Calculated properties

With r2SCAN, we obtain for HfTiZr₂N₄ in P6̄m2, no. 187 (SL with (m, n) = (2, 2)) (remark: doubtful: it includes the strain energy of another functional's geometry) a formation energy of -1.89 eV atom⁻¹.

Calculations on Ga₃PAsSb in Cm, no. 8 with PET-MAD-S 1.6 (machine-learned potential) yield a volume of 23.7 Å³ per atom.

With rev-vdW-DF2, we obtain for a 2D slab of tungsten(IV) sulfide (WS₂) (bilayer, 180° twist, S on top of S) a bilayer E_bind per unit area of 0.239 J/m^2.

With PET-OMat-S (machine-learned potential), we obtain for SnCdSeS in R3̄m, no. 166 (SL with (m, n) = (2, 2)) a formation energy of -0.45 eV atom⁻¹.

With HSE06@PBE, we obtain for ordered Sn₀.₅Si₀.₅C in P6₃mc, no. 186 a theoretical bandgap of 1.94 eV.

Calculations on TiNbCo₂Pt₂Al₂ in Pmmm, no. 47 (SL with (m, n) = (1, 1)) with MACE-MPA-0 (machine-learned potential) yield an arithmetic mean of the Voigt and Reuss shear moduli of 67.07 GPa, a Hill Young's modulus EH of 180.1 GPa, a Poisson's ratio (Voigt–Reuss–Hill average) of 0.342, a polycrystalline P-wave velocity of 5.216 km/s, a transverse wave speed cT in a polycrystalline solid of 2.554 km/s and an elastic Debye temperature θD of 352.8 K.

With SCAN, we obtain for NbCoPtAl in Pmmm, no. 47 (remark: doubtful: the average over energy may be far from the value at the Fermi level itself, and can even change the other way) a density of states within about 0.4 eV of the Fermi energy of 0.849 states/eV per atom.

Calculations on InBN₂ in P3m1, no. 156 with PET-OMAD-S (machine-learned potential) yield an elastic stiffness constant C11 of 86.00 GPa, an elastic stiffness constant C12 of 259.1 GPa, an elastic stiffness constant C13 of 109.6 GPa, an elastic stiffness constant C33 of 544.1 GPa, an elastic stiffness constant C44 of 62.63 GPa and a highest phonon frequency at q = 0 for the cell used in the calculation of 1128 cm⁻¹.

Calculations on AgAu in P4/nmm, no. 129 (SL with (m, n) = (2, 2)) with PBEsol yield a volume of 16.8 Å³ per atom.

Calculations on a 2D slab of ZrSeTe (parallel-stacked bilayer with Te in the hollow position) with r2SCAN (remark: doubtful) yield an EA of 5.20 eV.

Calculations on PdPtGeSi in Pm, no. 6 (SL with (m, n) = (1, 1)) with LDA yield a density of states within about 0.4 eV of the Fermi energy of 0.273 states/eV per atom.

With HSE06@PBE, we obtain for YNbO4 in I-4m2 a theoretical bandgap of 3.85 eV. When YNbO4 (C2/c) is measured, the band gap is 4.1 eV.

Calculations on CoNiSi₂Ge₂ in P4/mmm, no. 123 (SL with (m, n) = (2, 2)) with PBEsol yield a formation energy of -0.38 eV atom⁻¹.

With PBEsol+SOC, we obtain for Ba2ZrTiO6 in P4/mmm (1 + 1 superlattice) (remark: doubtful) an electron effective mass m* of 0.68 m₀.

With optB88-vdW, we obtain for NbMoSe₂S₂ in Cm, no. 8 (SL with (m, n) = (1, 1)) (remark: doubtful) a density of states within about 0.4 eV of the Fermi energy of 0.480 states/eV per atom.

With HSE06, we obtain for a 2D slab of platinum(IV) selenide (PtSe₂) (2L, θ = 0°, Se aligned over a deeper Se atom) an EA of 4.57 eV.

Calculations on a sheet of MoTe2 (two layers, turned 180°, Te over Mo) with rev-vdW-DF2 yield a theoretical minimum direct band gap of 1.083 eV.

With r2SCAN, we obtain for YScAl₂N₄ in Cm, no. 8 a directionally averaged hole effective mass (harmonic mean) of 0.556 m₀.

Calculations on MoGeSi in Cmmm, no. 65 with PET-OMat-S (machine-learned potential) yield an arithmetic mean of the Voigt and Reuss shear moduli of 141.4 GPa, a Hill Young's modulus EH of 334.9 GPa, a highest phonon frequency at q = 0 for the cell used in the calculation of 363.4 cm⁻¹, a Poisson's ratio (Voigt–Reuss–Hill average) of 0.184, a polycrystalline P-wave velocity of 6.962 km/s and a transverse wave speed cT in a polycrystalline solid of 4.332 km/s.

With HSE03, we obtain for MnNiSTe in P3m1, no. 156 (remark: doubtful) a max. atomic spin moment ms of 4.291 μ_B.

Calculations on TiSnO₄ in P4̄2₁m, no. 113 (SL with (m, n) = (4, 4)) with PBEsol yield a theoretical bandgap of 1.88 eV.

Calculations on a 2D slab of moly disulfide (MoS₂) (bilayer, 180° twist, S on top of Mo) with r2SCAN yield an EA of 4.26 eV.

Calculations on YFeCuNi₃ in P6̄m2, no. 187 with MACE-MPA-0 (machine-learned potential) yield a volume of 14.2 Å³ per atom.

Calculations on AuCu₂ in P3̄m1, no. 164 with PBE (remark: doubtful: it includes the strain energy of another functional's geometry) yield a formation energy of 0.09 eV atom⁻¹.